{"formula": "(110)-oriented W with a (2×1) superstructure of O in threefold hollows (one O per two surface W atoms)", "case": "reaction HfCp(NMe2)3 → C11H22HfN3* + H* (by C-H scission, on the surface's metal atoms; HfCp(NMe2)3 = (cyclopentadienyl)tris(dimethylamido)hafnium), 10 Pa gas pressure, 1.13 nm² cell", "xc": "transition-state theory on rev-vdW-DF2//r²SCAN+rVV10", "remark": "this method missed its lab check on sticking probabilities; crowded by its periodic images", "Arrhenius activation energy of the reaction from the adsorbed state (250 °C) [eV]": 0.79, "log10 of the reverse rate constant in s⁻¹ (250 °C)": 4.7}
{"formula": "amorphous HfO2 with 6.7 OH per nm²", "case": "reaction O-[C2H6ClSi]* + Hf(NMe2)4 → O-Hf(NMe2)3* + [C2H6ClSi]NMe2 (Hf(NMe2)4 = tetrakis(dimethylamido)hafnium) at a full inhibitor layer of dichlorodimethylsilane (bound by SiMe2Cl2 + H* → SiC2H6Cl* + HCl; 3.3 per nm²), 1.19 nm² cell, gas at 10 Pa", "xc": "transition-state theory on optB88-vdW//r²SCAN+rVV10", "remark": "not checked against measurements; a higher saddle may lie on the way; an unconfirmed saddle; one patch of a glass that a learned potential made; with estimated vibrations", "Arrhenius activation energy of the reaction from the adsorbed state (250 °C) [eV]": 1.69, "log10 of the rate constant of the reaction from the adsorbed state in s⁻¹ (250 °C)": -5.6, "log10 of the reverse rate constant in s⁻¹ (250 °C)": 12.8, "log10 of the reaction probability per collision (250 °C)": -16.3}
{"formula": "TiN(100) (clean surface)", "case": "(cyclopentadienyl)tris(dimethylamido)zirconium adsorbed, 10 Pa gas pressure, 1.16 nm² cell", "xc": "transition-state theory on rev-vdW-DF2//r²SCAN+rVV10", "remark": "not checked against measurements; crowded by its periodic images", "log10 of the equilibrium fractional coverage by the intact molecule, ignoring reactions (250 °C)": -1.7}
{"formula": "clean (0001) facet of Ru", "case": "reaction HfCp(NMe2)3 → C11H22HfN3* + H* (by C-H scission; HfCp(NMe2)3 = (cyclopentadienyl)tris(dimethylamido)hafnium) at a full inhibitor layer of 1-octanethiol (bound by OctSH → C8H17S* + ½ H2; 5.7 per nm²), less one molecule per cell,, 10 Pa gas pressure, 1.57 nm² cell", "xc": "transition-state theory on r²SCAN+rVV10", "remark": "not checked against measurements; from a constrained structure, not a true saddle; the final products' energy is unknown; the inhibitors move aside, over an unknown barrier; the reference layer relaxed to a lower form; with estimated vibrations", "log10 of the net rate per site in s⁻¹, ignoring competing reactions (150 °C)": -41.8, "log10 of the net rate per site in s⁻¹, ignoring competing reactions (250 °C)": -35.1, "log10 of the net rate per site in s⁻¹, ignoring competing reactions (350 °C)": -30.6}
{"formula": "clean (111) facet of Cu", "case": "tricarbonyl(1,3-cyclohexadiene)ruthenium adsorbed on a full inhibitor layer of acetylacetone (enol) (bound by Hacac → C5H7O2* + ½ H2; 2.7 per nm²), less one molecule per cell,, 1.48 nm² surface unit cell", "xc": "transition-state theory on rev-vdW-DF2//r²SCAN+rVV10", "remark": "not checked against measurements; the inhibitors move aside, over an unknown barrier; with estimated vibrations", "Arrhenius activation energy of molecular desorption (250 °C) [eV]": 0.77, "log10 of the rate constant of molecular desorption in s⁻¹ (150 °C)": 7.9, "log10 of the rate constant of molecular desorption in s⁻¹ (250 °C)": 9.7, "log10 of the rate constant of molecular desorption in s⁻¹ (350 °C)": 10.9}
{"formula": "SiO2 (amorphous, dried, strained exposed Si, 1.4 free OH/nm²)", "case": "reaction O-H* + Hf(MeCp)2Me(OMe) → O-Hf(MeCp)2Me* + MeOH (Hf(MeCp)2Me(OMe) = methoxo(methyl)bis(methylcyclopentadienyl)hafnium), 1.45 nm² surface unit cell", "xc": "ωB97M-V//r²SCAN+rVV10", "remark": "not checked against measurements; one patch of a glass that a learned potential made; the slab has a lower form", "reaction energy (from the separated reactants to the separated products) [eV]": -1.03}
{"formula": "amorphous Si3N4 surface with 4.3 NH2 nm⁻² and 4.3 NH nm⁻²", "case": "reaction N-H* + Ru(EtCp)2 → N-Ru(EtCp)* + EtCpH (Ru(EtCp)2 = bis(ethylcyclopentadienyl)ruthenium) at a full inhibitor layer of pinacolborane (bound by HBpin + H* → BC6H12O2* + H2; 1.7 per nm²), 10 Pa gas pressure, 1.16 nm² cell", "xc": "transition-state theory on ωB97M-V//r²SCAN+rVV10", "remark": "not checked against measurements; its edge-sharing tetrahedra may be unusually reactive; one patch of a glass that a learned potential made; the slab has a lower form; with estimated vibrations", "log10 of the net rate per site in s⁻¹, ignoring competing reactions (150 °C)": -27.1, "log10 of the net rate per site in s⁻¹, ignoring competing reactions (250 °C)": -21.6, "log10 of the net rate per site in s⁻¹, ignoring competing reactions (350 °C)": -18.2}
{"formula": "bare cubic-phase TaN(100) with a distortion", "case": "reaction pyridine → C5H4N* + H* (by C-H scission, with the H going to the surface's N), 10 Pa gas pressure, 1.54 nm² cell", "xc": "transition-state theory on r²SCAN+rVV10", "remark": "this method missed its lab check on sticking probabilities; a structure isn't fully relaxed; the ideal slab's distortion is peculiar to this cell; with estimated vibrations", "log10 of the prefactor of the reaction from the adsorbed state in s⁻¹ (250 °C)": 14.2, "log10 of the rate constant of the reaction from the adsorbed state in s⁻¹ (250 °C)": -1.9}
{"formula": "amorphous MoO3 with 4.1 OH per nm² (a model of molybdenum's native oxide)", "case": "reaction C4H12NOSi* + H* → C4H13NOSi at a full inhibitor layer of bis(dimethylamino)dimethylsilane (bound by SiMe2(NMe2)2 + H* → SiC4H12N* + C2H7N; 2.0 per nm²), 1.46 nm² cell", "xc": "transition-state theory on optB88-vdW//r²SCAN+rVV10", "remark": "r2SCAN+rVV10 missed its lab check on layers' densities and losses; one patch of a glass that a learned potential made", "Arrhenius activation energy of the forward reaction (250 °C) [eV]": 1.52, "log10 of the rate constant of the forward reaction in s⁻¹ (250 °C)": -1.4}
{"formula": "wurtzite CoO(0001) with 5.7 bridging OH per nm² (a model of cobalt's native oxide)", "case": "reaction Ru(tmm)(CO)3 → Ru(tmm)(CO)2* + CO (Ru(tmm)(CO)3 = tricarbonyl(trimethylenemethane)ruthenium) at a full inhibitor layer of ethanol (bound by EtOH + OH* → C2H5O* + H2O; 5.7 per nm²), 1.40 nm² cell, gas at 10 Pa", "xc": "transition-state theory on HSE06-D3(BJ)//r²SCAN+rVV10", "remark": "not checked against measurements; from a constrained structure, not a true saddle; the final products' energy is unknown; the inhibitors move aside, over an unknown barrier; with estimated vibrations", "log10 of the net rate per site in s⁻¹, ignoring competing reactions (150 °C)": -62.1, "log10 of the net rate per site in s⁻¹, ignoring competing reactions (250 °C)": -50.4, "log10 of the net rate per site in s⁻¹, ignoring competing reactions (350 °C)": -42.4}
{"formula": "H-terminated Si(100)-(2×1), one H per surface dimer atom", "case": "bis(acetylacetonato)dioxomolybdenum adsorbed, 2.36 nm² surface unit cell", "xc": "HSE06-D3(BJ)//r²SCAN+rVV10", "remark": "not checked against measurements", "molecular adsorption energy (negative if bound) [eV]": -1.02}
{"formula": "amorphous WO3 with 4.1 OH per nm² (a model of tungsten's native oxide), carrying the product of O-H* + Ru(dmpd)2 → O-Ru(dmpd)* + Hdmpd", "case": "reaction Ru(dmpd)* + H2 → RuH* + Hdmpd, 10 Pa gas pressure, 1.46 nm² cell", "xc": "transition-state theory on r²SCAN+rVV10", "remark": "not checked against measurements; one patch of a glass that a learned potential made; the precursor's own reaction is doubtful", "Arrhenius activation energy of the reaction from the adsorbed state (250 °C) [eV]": 0.34, "log10 of the prefactor of the reaction from the adsorbed state in s⁻¹ (250 °C)": 12.7, "log10 of the rate constant of the reaction from the adsorbed state in s⁻¹ (250 °C)": 9.5, "log10 of the reverse rate constant in s⁻¹ (250 °C)": 11.9, "log10 of the forward rate per site in s⁻¹, ignoring the reverse reaction (250 °C)": 3.4}
{"formula": "model Ru native oxide: disordered RuO2 overlayer on Ru(0001), 3.8 OH per nm²", "case": "HfCl4 adsorbed on a full inhibitor layer of pyridine (bound by pyridine → pyridine*; 1.9 per nm²), less one molecule per cell,, 1.57 nm² surface unit cell", "xc": "transition-state theory on optB88-vdW//r²SCAN+rVV10", "remark": "not checked against measurements; a better pose may have been missed; its electronic state is in doubt; one patch of a glass that a learned potential made; with estimated vibrations", "Arrhenius activation energy of molecular desorption (250 °C) [eV]": 2.47, "log10 of the rate constant of molecular desorption in s⁻¹ (150 °C)": -10.8, "log10 of the rate constant of molecular desorption in s⁻¹ (250 °C)": -5.1, "log10 of the rate constant of molecular desorption in s⁻¹ (350 °C)": -1.3}
{"formula": "adsorbate-free TiN(100) versus a-Si3N4 with coverages of 4.3 NH2 nm⁻² and 4.3 NH nm⁻²", "case": "initial uptake of bis(acetylacetonato)dicarbonylruthenium with no inhibitor, precursor pressure of 10 Pa", "xc": "transition-state theory on r²SCAN+rVV10 (no better than guessing on published processes)", "remark": "this method missed its lab check on sticking probabilities; first steps on ideal surfaces, not a film's selectivity; one patch of a glass that a learned potential made; the slab has a lower form; this approach missed its lab check on selectivity; uptake on Si3N4 may be too low; uptake on TiN(100) may be too high", "log10 of the uptake rate on TiN(100) over that on Si3N4 (150 °C)": 14.4, "log10 of the uptake rate on TiN(100) over that on Si3N4 (250 °C)": 12.2, "log10 of the uptake rate on TiN(100) over that on Si3N4 (350 °C)": 10.9}
{"formula": "amorphous Al2O3 with 7.2 OH per nm²", "case": "reaction [C4H10O3P]* + Mo(PhEt)2 → [C4H10O3P]Mo(PhEt)* + PhEt (Mo(PhEt)2 = bis(ethylbenzene)molybdenum) at a full inhibitor layer of butylphosphonic acid (bound by BuPO3H2 + OH* → PC4H10O3* + H2O; 5.4 per nm²), less one molecule per cell,, 1.11 nm² cell, gas at 10 Pa", "xc": "transition-state theory on optB88-vdW//r²SCAN+rVV10", "remark": "not checked against measurements; crowded by its periodic images; from a constrained structure, not a true saddle; one patch of a glass that a learned potential made; the products lie above the transition state; the reference layer relaxed to a lower form; the separated products may be too high; the slab has a lower form; with estimated vibrations", "log10 of the net rate per site in s⁻¹, ignoring competing reactions (150 °C)": -20.3, "log10 of the net rate per site in s⁻¹, ignoring competing reactions (250 °C)": -15.7, "log10 of the net rate per site in s⁻¹, ignoring competing reactions (350 °C)": -13.3}
{"formula": "bare WC(0001), W-terminated", "case": "tricarbonyl(trimethylenemethane)ruthenium adsorbed, 0.88 nm² surface unit cell", "xc": "optB88-vdW//r²SCAN+rVV10", "remark": "not checked against measurements; the adsorbed molecule has a nearly broken bond", "molecular adsorption energy (negative if bound) [eV]": -5.58}